Computed values

anisotropic Eliashberg theory in r2SCAN gives Ti3SiO (space group Cmcm) a Tc within anisotropic Migdal-Eliashberg theory at the r2SCAN level of 0.0 K. anisotropic Eliashberg theory in r2SCAN gives Hf₂InC MAX phase a Tc within anisotropic Migdal-Eliashberg theory at the r2SCAN level of 0.0 K.